First-principles data

Si on the O site in bixbyite diindium trioxide (charge +4, Si relaxed off the site, like an interstitial beside a vacancy) was studied in HSE06, where its on-site IFC of Si (softest axis) equals 39.9 eV/Å², its on-site IFC of Si (intermediate axis) equals 46.3 eV/Å² and its on-site force constant of Si along the stiffest direction equals 52.0 eV/Å².